DFT results

Task: estimate the HISS result for the N-decorated V_O near the interface between the (100) face of orthorhombic Hf0.5Zr0.5O2 and amorphous Al2O3 (at a depth of 0.0 Å in amorphous Al2O3 from interface 1) (remark: one site in one model; a lower structure may be missing; not checked against measurements).
Answer: detachment energy of nitrogen as a free atom, with the charge state staying at +2 1.51 eV and binding energy (positive if bound) relative to a free N atom (Fermi level at mid-gap of orthorhombic Hf0.5Zr0.5O2) 2.59 eV

Task: estimate the HSE06 result for defect complex of an oxygen vacancy and an added nitrogen atom near the a-HfO2/a-InGa3Zn2O8 heterointerface (at a depth of 0.1 Å in amorphous HfO2 from interface 2) (remark: one site in one model; the defect moves or rebonds away from this site; a lower structure may be missing; the passivant doesn't stay bonded at the defect; includes a wider rearrangement of the stack; its depth differs with its charge; not checked against measurements).
Answer: energy gain on capture of a free N atom (positive if bound), Fermi level at the a-InGa3Zn2O8 valence band maximum 7.13 eV

Task: estimate the r²SCAN result for an O vacancy with added N near the interface of amorphous Al2O3 on amorphous InGaZnO4 (5.1 Å into the amorphous Al2O3 from interface 2) (remark: one site in one model; includes a wider rearrangement of the stack; a lower structure may be missing; the defect moves or rebonds away from this site; a nearby site is lower; a lower state of another sort isn't counted; an unsure charge correction; not checked against measurements).
Answer: binding energy of N relative to a free N atom (positive if bound), Fermi level at midgap of amorphous InGaZnO4 2.97 eV

Task: estimate the HISS result for an O vacancy with added N near the interface of amorphous SiO2 on amorphous InGaZnO4 (1.2 Å into the amorphous InGaZnO4 from interface 2) (remark: one site in one model; includes a wider rearrangement of the stack; a lower structure may be missing; the defect moves or rebonds away from this site; an unsure charge correction; not checked against measurements).
Answer: binding energy of N relative to a free N atom (positive if bound), Fermi level at midgap of amorphous InGaZnO4 4.30 eV

Q: What does r²SCAN give for the N-decorated V_O near the interface between the (001) face of monoclinic HfO2 and amorphous SiO2 (d = 0.5 Å from interface 2 into m-HfO2) (remark: one site in one model; includes a wider rearrangement of the stack; not checked against measurements)?
A: The detachment energy of nitrogen as a free atom, with the charge state staying at +2 is 1.36 eV, the detachment energy of nitrogen as a free atom, with the charge state staying at +1 is 3.56 eV, the binding energy (positive if bound) relative to a free N atom (Fermi level at the VBM of monoclinic HfO2) is 1.36 eV and the binding energy (positive if bound) relative to a free N atom (Fermi level at mid-gap of monoclinic HfO2) is 6.38 eV.

Q: What does HSE06 give for an O vacancy with added N near the HfO2/GaN(0001) interface (Ga-face (0001) GaN/a-HfO2 interface 1, 0.8 Å into the HfO2) (remark: one site in one model; not checked against measurements)?
A: The detachment energy of nitrogen as a free atom, with the charge state staying at -1 is 8.30 eV.